When a neutral missing Hf atom (site 1 of 3) in Hf3TiS2Se6 (P3m1, no. 156) (48-atom cell, chemical potentials of the pure elements) is calculated with r2SCAN+D3(BJ), the formation energy is 7.83 eV.

When a neutral Ne interstitial in IrZnIn2 (P6_3/mmc, no. 194) (32-atom cell, chemical potentials of the pure elements) is calculated with BEEF-vdW (remark: doubtful: it includes the strain energy of another functional's geometry), the formation energy is 2.80 eV.

When a neutral Ag-on-Bi antisite in Ag3Bi3ZrS8 (R-3m, no. 166) (30-atom cell, chemical potentials of the pure elements) is calculated with DFT (PBEsol), the formation energy is 1.41 eV.

We ran DFT (PBEsol) on a neutral Ir-on-Ta antisite in Ta2IrAl3 (P6_3/mmc, no. 194) (36-atom cell, chemical potentials of the pure elements) and found that its formation energy is 0.19 eV.

When a neutral missing Al atom (site 2 of 3) in Ba2ZnGa3Al4 (P-4m2, no. 115) (30-atom cell, chemical potentials of the pure elements) is calculated with DFT (PBEsol), the formation energy is 1.13 eV.

When a neutral missing La atom in MgLa2Si2 (P4/mbm, no. 127) (30-atom cell, chemical potentials of the pure elements) is calculated with optB86b-vdW (remark: doubtful: it includes the strain energy of another functional's geometry), the formation energy is 4.13 eV.

When a neutral Mg-on-Sn antisite in MgPt6Sn (P4/mmm, no. 123) (32-atom cell, chemical potentials of the pure elements) is calculated with DFT-LDA (remark: doubtful: it includes the strain energy of another functional's geometry), the formation energy is -0.55 eV.

We ran r2SCAN meta-GGA on a neutral V-on-Au antisite in Ag2AuVS4 (I-42m) (32-atom cell, from the pure elements) and found that its formation energy is -1.91 eV.

We ran HSE06 hybrid DFT on a neutral missing Se atom in HgZn3S3Se (R3m, no. 160) (32-atom cell, chemical potentials of the pure elements) and found that its formation energy is 2.37 eV.

When a neutral Ge-on-Au antisite (4-fold site) in Ba2Au3Ga4Ge (P-4m2) (30-atom cell, from the pure elements) is calculated with r2SCAN meta-GGA, the formation energy is 0.29 eV.

When a neutral missing Sn atom (site 3 of 3) in ordered Si0.5Sn0.5 (C2, no. 5) (Sn-rich limit, 30-atom supercell) is calculated with vdW-DF3-opt2 (remark: doubtful: it includes the strain energy of another functional's geometry), the formation energy is 1.83 eV.

When a neutral missing In atom (site 2 of 2) in YSc4In3N8 (P2/m, no. 10) (32-atom cell, chemical potentials of the pure elements) is calculated with DFT (PBEsol) (remark: doubtful), the formation energy is 5.10 eV.

We ran HSE06 hybrid DFT on a neutral Ta vacancy in Li2TaO3 (C2/m) (36-atom cell, from the pure elements) (remark: doubtful: it includes the strain energy of another functional's geometry) and found that its formation energy is -0.16 eV.

We ran DFT (PBEsol) on a neutral Se-on-Pb antisite (site 3 of 4) in Pb7Se6Te (R-3m) (42-atom cell, from the pure elements) (remark: doubtful) and found that its formation energy is 2.48 eV.

When a neutral Zn interstitial in Sr2ZnGa4Ge3 (P-4m2, no. 115) (40-atom cell, chemical potentials of the pure elements) is calculated with PET-OMat-S (machine-learned potential), the formation energy is 1.63 eV.

We ran DFT (PBEsol) on a neutral missing Pt atom in Nb2PtNi (P4/mmm, no. 123) (32-atom cell, chemical potentials of the pure elements) and found that its formation energy is 3.75 eV.